Calculated properties

When K2PbGeH6 (Pm) is calculated with r2SCAN+rVV10, the net magnetization is 0.00 μB/atom.

We ran r2SCAN+rVV10 on Ca2PdTe (R-3m) and found that its net magnetization is 0.00 μB/atom.